Computed values

When one impact of a neutral 15 eV He atom on W(100) without adsorbates (incident along the normal, on a line that passes 0.90 Å from W at the top and 1.31 Å from W 1.5 Å below the top, slab at 0 K) is calculated with r2SCAN molecular dynamics (remark: one trajectory, not a mean), the deepest penetration of the helium projectile beneath the uppermost slab atom (negative if it stays above that atom) is -0.37 Å, the distance of closest approach between the projectile and any W atom is 1.22 Å and the max. recoil KE of any W slab atom is 0.48 eV.